compound; symmetry; system; method; remark; result
cubic aluminum monophosphide; -; P vacancy, +1 charge state, excluding phonon scattering by free carriers; PBEsol (partly with r2SCAN force constants) + T-matrix and Boltzmann transport; "the same calculation in r2SCAN missed its lab check on dopants that give free carriers; the defect's scattering is probably a little low; a lower structure may have been missed; this charge state may not be the stable one; rough, as an atom is too loosely held to be harmonic"; "phononic thermal conductivity at 300 K with 1 × 10¹⁷ defects per cubic centimeter 82.0 W m-1 K-1; phonon heat conductivity for 1 × 10¹⁸ defects per cubic centimetre at 300 K 77.5 W m-1 K-1; phonon thermal conductivity at 300 K and a defect density of 1 × 10¹⁹ cm⁻³ 59.5 W m-1 K-1; lattice thermal conductivity κL (300 K, 1e20 defects/cm³) 28.8 W m-1 K-1; lattice thermal conductivity κL (300 K, 1e21 defects/cm³) 9.22 W m-1 K-1"
4H-carborundum; -; point defect Nᵢ, 4H polytype, neutral, 1 unpaired electron, 1e20 defects/cm³, averaged over directions; r2SCAN + T-matrix and Boltzmann transport; "this method missed its lab check; leaves out scattering by the defect's spin or reorientation"; "κL (300 K, boundary MFP 20 nm) 25.7 W m-1 K-1; κL (300 K, boundary MFP 100 nm) 56.5 W m-1 K-1; κL (300 K, boundary MFP 1000 nm) 112 W m-1 K-1"
AlSb (aluminium antimonide); F4̄3m; point defect Te_Sb, +1 charge state, excluding phonon scattering by free carriers; r2SCAN + T-matrix and Boltzmann transport; "this method missed its lab check on dopants that give free carriers; the defect's scattering is probably a little low"; "phononic thermal conductivity at 300 K with 1 × 10¹⁷ defects per cubic centimeter 62.8 W m-1 K-1; phonon heat conductivity for 1 × 10¹⁸ defects per cubic centimetre at 300 K 62.7 W m-1 K-1; phonon thermal conductivity at 300 K and a defect density of 1 × 10¹⁹ cm⁻³ 61.6 W m-1 K-1; lattice thermal conductivity κL (300 K, 1e20 defects/cm³) 54.0 W m-1 K-1; lattice thermal conductivity κL (300 K, 1e21 defects/cm³) 32.8 W m-1 K-1"
monoclinic zirconium(IV) oxide; -; O vacancy, O_3c site, defect charge +2, N_def = 1×10²⁰ cm⁻³, scattering by carriers omitted, axis convention a < b < c; PBEsol (partly with r2SCAN force constants) + T-matrix and Boltzmann transport; "the same calculation in r2SCAN missed its lab check on dopants that give free carriers; the defect's scattering is probably a little low; the host's anharmonic force constants fit less well than usual; a lower structure may have been missed; this charge state may not be the stable one"; "lattice thermal conductivity κ_lat in the [100] direction at 300 K 8.88 W m-1 K-1; κL along b at 300 K 10.4 W m-1 K-1; lattice thermal conductivity perpendicular to the ab plane at 300 K 7.92 W m-1 K-1"
zinc-blende gallium monophosphide; F4̄3m; point defect N_P, uncharged defects, concentration 1×10^20 cm^-3; r2SCAN + T-matrix and Boltzmann transport; this method missed its lab check; "κL (300 K, defect mass perturbation only) 98.6 W m-1 K-1; lattice thermal conductivity κL at 300 K including only the force-constant perturbation of the defect 80.2 W m-1 K-1"
ZnInGaO₄ (IGZO); R3m; point defect Ti_Zn, ordered structure, charge state +2, phonon-carrier scattering neglected, directionally averaged; PBEsol (partly with r2SCAN force constants) + T-matrix and Boltzmann transport; "the same calculation in r2SCAN missed its lab check on dopants that give free carriers; the defect's scattering is probably a little low; the real, disordered material conducts heat much less well"; "phononic thermal conductivity at 300 K with 1 × 10¹⁷ defects per cubic centimeter 23.2 W m-1 K-1; phonon heat conductivity for 1 × 10¹⁸ defects per cubic centimetre at 300 K 23.2 W m-1 K-1; phonon thermal conductivity at 300 K and a defect density of 1 × 10¹⁹ cm⁻³ 22.8 W m-1 K-1; lattice thermal conductivity κL (300 K, 1e20 defects/cm³) 20.3 W m-1 K-1; lattice thermal conductivity κL (300 K, 1e21 defects/cm³) 13.2 W m-1 K-1"
beta-trisilicon tetranitride; -; point defect Sb_Si, q = +1, without phonon-carrier scattering, orientational average; r2SCAN + T-matrix and Boltzmann transport; "this method missed its lab check on dopants that give free carriers; the defect's scattering is probably a little low; may not be converged in the phonon mesh; this method makes the pure crystal's conductivity far too high"; "phononic thermal conductivity at 300 K with 1 × 10¹⁷ defects per cubic centimeter 204 W m-1 K-1; phonon heat conductivity for 1 × 10¹⁸ defects per cubic centimetre at 300 K 195 W m-1 K-1; phonon thermal conductivity at 300 K and a defect density of 1 × 10¹⁹ cm⁻³ 151 W m-1 K-1; lattice thermal conductivity κL (300 K, 1e20 defects/cm³) 71.4 W m-1 K-1"
wurtzite aluminium nitride; P6₃mc; point defect K_Al, -2 charge state, 1 × 10²⁰ defects per cm³, excluding scattering by free carriers, isotropic average; HSE06 (partly with r2SCAN force constants) + T-matrix and Boltzmann transport; the same calculation in r2SCAN missed its lab check on dopants that give free carriers; κL (300 K, defect mass perturbation only) 299 W m-1 K-1
cubic aluminium arsenide; -; point defect C_Al, neutral charge state, 1 unpaired electron, defect concentration 1 × 10²⁰ cm⁻³; PBEsol (partly with r2SCAN force constants) + T-matrix and Boltzmann transport; "the same calculation in r2SCAN missed its lab check; leaves out scattering by the defect's spin or reorientation; the change in the bonds probably reaches beyond the atoms calculated; from a small supercell, whose images affect the defect strongly"; "κL (300 K, defect mass perturbation only) 66.6 W m-1 K-1; lattice thermal conductivity κL at 300 K including only the force-constant perturbation of the defect 46.6 W m-1 K-1"
zinc-blende GeSi; F4̄3m; point defect Cr_Si, ordered configuration, charge state 0, spin S = 2/2, n_def = 1 × 10²⁰ cm⁻³; HSE06 (partly with r2SCAN force constants) + T-matrix and Boltzmann transport; "the same calculation in r2SCAN missed its lab check; leaves out scattering by the defect's spin or reorientation; from a small supercell, whose images affect the defect strongly; the real, disordered material conducts heat much less well"; "κL (300 K, boundary MFP 20 nm) 7.68 W m-1 K-1; κL (300 K, boundary MFP 100 nm) 14.9 W m-1 K-1; κL (300 K, boundary MFP 1000 nm) 25.6 W m-1 K-1"
cubic diamond (carbon); -; point defect N_C, neutral charge state, 1 unpaired electron, defect concentration 1 × 10²⁰ cm⁻³; PBEsol (partly with r2SCAN force constants) + T-matrix and Boltzmann transport; "the same calculation in r2SCAN missed its lab check; leaves out scattering by the defect's spin or reorientation; from a small supercell, whose images affect the defect strongly"; "κL (300 K, boundary MFP 20 nm) 70.9 W m-1 K-1; κL (300 K, boundary MFP 100 nm) 223 W m-1 K-1; κL (300 K, boundary MFP 1000 nm) 569 W m-1 K-1"
alpha-Al2O3; R-3c; P on Al's site, charge -2, P relaxed off the site, no free-carrier scattering, averaged over directions; HSE06 (partly with r2SCAN force constants) + T-matrix and Boltzmann transport; "the same calculation in r2SCAN missed its lab check on dopants that give free carriers; the defect's scattering is probably a little low"; "phononic thermal conductivity at 300 K with 1 × 10¹⁷ defects per cubic centimeter 37.3 W m-1 K-1; phonon heat conductivity for 1 × 10¹⁸ defects per cubic centimetre at 300 K 37.1 W m-1 K-1; phonon thermal conductivity at 300 K and a defect density of 1 × 10¹⁹ cm⁻³ 35.0 W m-1 K-1; lattice thermal conductivity κL (300 K, 1e20 defects/cm³) 25.1 W m-1 K-1; lattice thermal conductivity κL (300 K, 1e21 defects/cm³) 11.4 W m-1 K-1"